DFT results

DFT-LDA gives the (11-20) surface of ilmenite-type MgGeO3 (7.4 Å thick) an E_vac − E_VBM of 7.23 eV.
r²SCAN gives a neutral arsenic vacancy (site 6 of 6) in ordered In0.875Al0.125As0.75Sb0.25 [Pm] (32-atom simulation cell) a mean outward displacement of first-shell atoms from the defect site of -0.113 angstrom and a greatest distance moved by any host atom of 0.654 angstrom.